Experiment gives unstrained LiTaO3 (R3c) a smallest direct gap of 4.9 eV (298 K). With GGA-PBE, we obtain for ferroelectric LiTaO3 (space group R3c, no. 161) (-2.4% biaxial strain parallel to (0001)) a calculated direct gap Eg,dir of 3.777 eV.
Calculations on HfZrSi2O8 (space group I-4m2) with HSE06@PBE yield a calculated direct gap Eg,dir of 7.213 eV.
With HSE06@PBE, we obtain for monoclinic ordered Sn0.5Ge0.5O2 (space group P2_1/c, no. 14) (-0.5% biaxial strain parallel to (001)) a calculated direct gap Eg,dir of 2.491 eV.
With PBE+D3(BJ), we obtain for hexagonal Se1 Te1 W1 (space group P-6m2, no. 187) (lattice parameters set to ReSeTe values) a calculated direct gap Eg,dir of 0.690 eV.
In experiments on unstrained BaTiO3 (Pm-3m), the band gap is 3.41 eV (thermal gap from high-temperature equilibrium conductivity (above 600 C), conductivity minimum vs PO2). With HSE, we obtain for cubic BaTiO3 ((001) plane strained biaxially by +1.6%, remaining dimensions unchanged) a calculated direct gap Eg,dir of 3.084 eV.
With GGA-PBE, we obtain for trigonal Al3 As2 P1 (space group P3m1, no. 156) a calculated direct gap Eg,dir of 1.997 eV.
With HSE06@PBE, we obtain for orthorhombic C1 O6 Si2 (space group C222, no. 21) a calculated direct gap Eg,dir of 7.986 eV.
Calculations on tetragonal O6 Sc1 Sr2 Ta1 (space group P4/mmm, no. 123) (under +1.8% shear between [110] and [001]) with GGA-PBEsol yield a calculated direct gap Eg,dir of 1.450 eV.
With HSE06@PBE, we obtain for tetragonal ordered Ge0.125Si0.875 (space group I-42m, no. 121) a calculated direct gap Eg,dir of 1.226 eV.
With LDA+U, we obtain for orthorhombic ordered Hf0.75Ti0.25O2 (space group C222, no. 21) (+1% biaxial strain parallel to (001)) a calculated direct gap Eg,dir of 3.186 eV.
Calculations on MgCdGa2Al2O8 (space group Imm2) (+1% uniaxial strain along [100]) with r²SCAN yield a calculated direct gap Eg,dir of 3.446 eV.
With HSEsol, we obtain for orthorhombic K1 La1 O6 Ti2 (space group Amm2, no. 38) a calculated direct gap Eg,dir of 3.867 eV.